## orthorhombic AcGe2 [Cmmm]
r2SCAN meta-GGA results
density: 7.82 g/cm³
energy above competing phases: 45 meV/atom
cohesive energy: 4.43 eV/atom
states at Fermi level: 0.50 per eV per atom